Simulation summary

| crystal | space group | case | functional | result |
|---|---|---|---|---|
| Sr3Sc2O7 | I4/mmm | -0.75% biaxial strain in the (001) plane | PBEsol | density of states within about 0.4 eV of the Fermi energy 0.887 states/eV per atom; E_strain 1.360 meV/atom; mean in-plane normal stress in the tension-positive convention -1.861 GPa |
| In3NAs2 | P3m1 | P = 3 GPa | HSE06 | density of states within about 0.4 eV of the Fermi energy 0.070 states/eV per atom |
| Rh6PdCu | C2/m | (001)-plane biaxial strain: +1.5%, cell clamped out of plane | HSE06 | density of states within about 0.4 eV of the Fermi energy 0.905 states/eV per atom |
| TiAl2 | I41/amd | at 15 GPa | SOGGA | density of states within about 0.4 eV of the Fermi energy 0.405 states/eV per atom |